## trigonal InScN₂ (space group P3m1, No. 156), P3m1 ordered phase, 38% dissimilar pairs
LDA results
volume: 14.3 Å³ per atom

## monoclinic MgAg₂ (space group C2/m, No. 12)
PET-OMAD-S (machine-learned potential) results
volume: 17.4 Å³ per atom

## PbO (plumbous oxide), sheet, biaxial strain ε∥ = -0.5%
LDA results
computed smallest direct gap: 2.530 eV

## HgPSeS2, sheet, on the lattice of HgSbSeS2
PBEsol results
electron affinity: 4.43 eV

## pyrochlore yttrium digermanate, +1.2% strain applied along the [111] axis
HSE06@PBE results
computed band gap: 4.98 eV

## tetragonal HfZrO₄ (hafnium zirconate) (space group P4̄m2, No. 115), -3% biaxial strain parallel to (100)
LAK results
volume: 11.0 Å³ per atom

## Ti8CN7 (space group Cmmm), +1% biaxial strain in the (001) plane
GFN1-xTB (tight binding) results
volume: 9.4 Å³ per atom

## CaAu2O4 (space group I41/a)
r2SCAN results
remark: doubtful
energy of formation: -1.27 eV per atom